{"formula": "amorphous InZnO_x (In/Zn = 1/5)", "case": "O atom (bonded to 1 In and 3 Zn; 3.24 Å from the defect) at interstitial H (charge +1; as a hydroxyl; nearest metals Zn at 2.3 Å, Zn at 2.4 Å, Zn at 2.5 Å, Zn at 2.5 Å and Zn at 2.8 Å)", "xc": "r2SCAN", "remark": "not checked against measurements; a learned potential made the glass; without the cell's charged background, about 0.2 eV higher per unit of positive charge; with the core hole its sign may differ", "O 1s binding energy shift without final-state effects, relative to the O average in the defect-free film [eV]": 0.11, "initial-state O 1s core-level shift (CLS) from the same atom's binding energy in the pristine structure [eV]": 0.06}
{"formula": "amorphous In-Ga-Zn-O (In:Ga:Zn = 1:3:6)", "case": "O atom (bonded to 4 Zn; 3.26 Å from the defect) at an O vacancy holding two H (charge +2; as one H on metal and a hydroxyl; the missing O was bonded to 4 Zn; nearest metals Zn at 1.8 Å, Zn at 2.1 Å, Zn at 2.7 Å, Zn at 2.9 Å and Ga at 3.5 Å)", "xc": "r2SCAN", "remark": "not checked against measurements; a learned potential made the glass; without the cell's charged background, about 0.2 eV higher per unit of positive charge; with the core hole its sign may differ", "O 1s binding energy shift without final-state effects, relative to the O average in the defect-free film [eV]": 0.20, "initial-state O 1s core-level shift (CLS) from the same atom's binding energy in the pristine structure [eV]": -0.02}
{"formula": "amorphous GaZnO_x (Ga/Zn = 1/1)", "case": "O atom (bonded to 2 Ga and 2 Zn; to 2 Ga and 1 Zn without the defect; 2.59 Å from the defect) at interstitial H (charge -1; as H on metal; nearest metals Ga at 1.6 Å, Zn at 2.2 Å, Ga at 2.5 Å, Zn at 2.9 Å and Zn at 3.0 Å)", "xc": "r2SCAN", "remark": "not checked against measurements; a learned potential made the glass; usually not the lowest form at this charge; without the cell's charged background, about 0.2 eV higher per unit of positive charge; with the core hole its sign may differ", "O 1s binding energy shift without final-state effects, relative to the O average in the defect-free film [eV]": -0.44, "initial-state O 1s core-level shift (CLS) from the same atom's binding energy in the pristine structure [eV]": -0.24}
{"formula": "amorphous In-Ga-Zn-O (In:Ga:Zn = 2:3:1)", "case": "O atom (bonded to 2 In, 1 Ga and 1 Zn; 3.32 Å from the defect) at an O vacancy (charge +2; the missing O was bonded to 1 In, 2 Ga and 1 Zn; nearest metals In at 2.0 Å, Ga at 2.0 Å, Zn at 2.2 Å, Ga at 2.4 Å and Ga at 3.4 Å)", "xc": "r2SCAN", "remark": "not checked against measurements; a learned potential made the glass; includes a lasting rearrangement of the glass; without the cell's charged background, about 0.2 eV higher per unit of positive charge; with the core hole its sign may differ", "O 1s binding energy shift without final-state effects, relative to the O average in the defect-free film [eV]": 0.15, "initial-state O 1s core-level shift (CLS) from the same atom's binding energy in the pristine structure [eV]": 0.32}